compound, space group, case, theory, DOS within ~0.2 eV of E_F [states/eV per atom]
lanthanum scandium phosphide (LaScP), "I4/mmm, tetragonal", -, HSE06, 0.867
scandium gold germanide (Sc₄Au₃Ge), "R3̄m, rhombohedral", "(101̄0) facet, 5.5 Å thick film", HSE06, 0.437
Sc4CN, C2/m, "(010) surface, 9.7 Å film", HSE06, 0.485
HfZr₂Rh₂NiAl₃, "Amm2, orthorhombic", -, vdW-DF3-opt1, 0.534